Computed values

Within HSE06-D3(BJ) on r²SCAN+rVV10 geometries, a bilayer of α-In2Se3-type Al2Se3 (fourfold side down) in AbBcA BaAcB stacking (bottom-up stacking notation, uppercase anions) (remark: not checked against measurements) is found to have an electrostatic potential step (vacuum above minus below) of -3890.4 mV.